{"formula": "ordered Cd0.75Hg0.25Te", "sg": "R3m", "case": "pressurized to 1 GPa", "xc": "PET-MAD-S 1.6 (machine-learned potential)", "lowest optical phonon at the zone centre (negative if imaginary) [cm⁻¹]": 14.76}
{"formula": "Ga1 In1 O7 Zn4", "sg": "P63/mmc", "case": "+3% [1-100] uniaxial strain, lateral dimensions fixed", "xc": "GGA-PBEsol", "lowest optical phonon at the zone centre (negative if imaginary) [cm⁻¹]": 25.88}
{"formula": "As3 Ga1 In3 Sb1", "sg": "Amm2", "xc": "HSE", "lowest optical phonon at the zone centre (negative if imaginary) [cm⁻¹]": 44.79}
{"formula": "Mo2 Pt1 Ti3", "sg": "P4/mmm", "case": "pressurized to 4 GPa", "xc": "HSE", "lowest optical phonon at the zone centre (negative if imaginary) [cm⁻¹]": 60.48}
{"formula": "Ba3 S6 Sn1 Sr2", "sg": "C2", "xc": "r²SCAN", "lowest optical phonon at the zone centre (negative if imaginary) [cm⁻¹]": 23.38, "mean electronic relative permittivity": 5.105, "long-wavelength refractive index (mean over directions)": 2.260}
{"formula": "La2 Os1 Pd1", "sg": "Amm2", "xc": "PET-OMat-S (machine-learned potential)", "remark": "doubtful: it relaxed to a cell whose proportions differ from the given one's by over 8%", "lowest optical phonon at the zone centre (negative if imaginary) [cm⁻¹]": 61.00}
{"formula": "Co3 Ni1", "sg": "Pm-3m", "case": "pressurized to 6 GPa", "xc": "r²SCAN", "lowest optical phonon at the zone centre (negative if imaginary) [cm⁻¹]": 194.9}
{"formula": "vacancy-ordered double perovskite Cs2PtCl6", "sg": "Fm-3m", "case": "at 4 GPa", "xc": "GGA-PBEsol", "lowest optical phonon at the zone centre (negative if imaginary) [cm⁻¹]": 62.84, "mean lattice thermal conductivity at 300 K [W/(m K)]": 1.652, "mean lattice thermal conductivity at 300 K with a single isotope of each element [W/(m K)]": 1.687}
{"formula": "La2 P1", "sg": "Pnnm", "xc": "r²SCAN", "lowest optical phonon at the zone centre (negative if imaginary) [cm⁻¹]": 39.77}
{"formula": "Mo2 Nb5 V1", "sg": "C2", "case": "-1.5% strain applied along the [100] axis", "xc": "GGA-PBEsol", "lowest optical phonon at the zone centre (negative if imaginary) [cm⁻¹]": 156.3}
{"formula": "Al3 Pd1 Ti2", "sg": "R-3m", "xc": "EAM (force field)", "remark": "doubtful: it relaxed to a cell whose proportions differ from the given one's by over 8%", "lowest optical phonon at the zone centre (negative if imaginary) [cm⁻¹]": -72.88}
{"formula": "Ba2 O6 Sn1 Ta1", "sg": "P4/mmm", "case": "+1.5% strain applied along the [110] axis", "xc": "r²SCAN", "lowest optical phonon at the zone centre (negative if imaginary) [cm⁻¹]": 36.82}